DFT results

Ba₃La₄O₉ (space group R3, no. 146) / r2SCAN (remark: signs depend on the cell's orientation) / electrons' part of the Pockels coefficient (r11) 0.69 pm/V / electrons' part of the Pockels coefficient (r33) -0.17 pm/V / electrons' part of the Pockels coefficient (r22) 0.07 pm/V / electrons' part of the Pockels coefficient (r13) 0.03 pm/V / electrons' part of the Pockels coefficient (r51) 0.03 pm/V / electrons' part of the Pockels coefficient (r41) 0.00 pm/V
CdZn3Te4 (space group P-43m) / r²SCAN and r²SCAN+rVV10 (remark: signs depend on the cell's orientation) / electrons' part of the Pockels coefficient (r41) -3.77 pm/V
Y₃NbO₇ (space group C222₁, no. 20) / r2SCAN (remark: signs depend on the cell's orientation) / electrons' part of the Pockels coefficient (r63) 0.01 pm/V / electrons' part of the Pockels coefficient (r41) 0.01 pm/V / electrons' part of the Pockels coefficient (r52) 0.01 pm/V
AgAl5Se8 (space group P-42m) / r²SCAN and r²SCAN+rVV10 (remark: signs depend on the cell's orientation) / electrons' part of the Pockels coefficient (r63) 1.10 pm/V / electrons' part of the Pockels coefficient (r41) 1.10 pm/V
LAMOX (space group P1, no. 1) / r2SCAN (remark: signs depend on the cell's orientation) / electrons' part of the Pockels coefficient (r11) -0.65 pm/V / electrons' part of the Pockels coefficient (r43) -0.27 pm/V / electrons' part of the Pockels coefficient (r31) -0.21 pm/V / electrons' part of the Pockels coefficient (r13) 0.22 pm/V / electrons' part of the Pockels coefficient (r22) -0.16 pm/V / electrons' part of the Pockels coefficient (r42) 0.14 pm/V
MgZnSe₂ (space group I4̄2d, no. 122) / r²SCAN and r²SCAN+rVV10 (remark: signs depend on the cell's orientation) / electrons' part of the Pockels coefficient (r41) -1.46 pm/V / electrons' part of the Pockels coefficient (r63) -1.48 pm/V
yttrium formate (space group R3m, no. 160) / r2SCAN (remark: signs depend on the cell's orientation) / electrons' part of the Pockels coefficient (r22) -0.95 pm/V / electrons' part of the Pockels coefficient (r51) 0.08 pm/V / electrons' part of the Pockels coefficient (r33) 0.27 pm/V / electrons' part of the Pockels coefficient (r13) 0.07 pm/V
Be2Sn2As3P (space group C2) / r2SCAN (remark: signs depend on the cell's orientation) / electrons' part of the Pockels coefficient (r61) -1.00 pm/V / electrons' part of the Pockels coefficient (r43) 1.21 pm/V / electrons' part of the Pockels coefficient (r41) 0.71 pm/V / electrons' part of the Pockels coefficient (r32) 1.22 pm/V / electrons' part of the Pockels coefficient (r12) -1.06 pm/V / electrons' part of the Pockels coefficient (r52) 0.78 pm/V
ZrNb(PO₄)₃ (space group R3c, no. 161) / r2SCAN (remark: signs depend on the cell's orientation) / electrons' part of the Pockels coefficient (r33) 1.07 pm/V / electrons' part of the Pockels coefficient (r22) -0.53 pm/V / electrons' part of the Pockels coefficient (r13) -0.32 pm/V / electrons' part of the Pockels coefficient (r51) -0.33 pm/V
aluminum niobate (space group Pnc2, no. 30) / r2SCAN (remark: signs depend on the cell's orientation) / electrons' part of the Pockels coefficient (r33) 0.72 pm/V / electrons' part of the Pockels coefficient (r51) 0.05 pm/V / electrons' part of the Pockels coefficient (r42) -0.33 pm/V / electrons' part of the Pockels coefficient (r13) 0.05 pm/V / electrons' part of the Pockels coefficient (r23) -0.29 pm/V
Ga4B6O15 (space group R3) / r2SCAN (remark: signs depend on the cell's orientation) / electrons' part of the Pockels coefficient (r33) -0.56 pm/V / electrons' part of the Pockels coefficient (r13) 0.58 pm/V / electrons' part of the Pockels coefficient (r51) 0.54 pm/V / electrons' part of the Pockels coefficient (r22) -0.05 pm/V / electrons' part of the Pockels coefficient (r11) 0.20 pm/V / electrons' part of the Pockels coefficient (r41) 0.00 pm/V
CuBS₂ (space group P2₁, no. 4) / r2SCAN (remark: signs depend on the cell's orientation) / electrons' part of the Pockels coefficient (r61) -4.46 pm/V / electrons' part of the Pockels coefficient (r12) -4.53 pm/V / electrons' part of the Pockels coefficient (r22) 3.05 pm/V / electrons' part of the Pockels coefficient (r43) -2.52 pm/V / electrons' part of the Pockels coefficient (r63) 1.16 pm/V / electrons' part of the Pockels coefficient (r32) -2.16 pm/V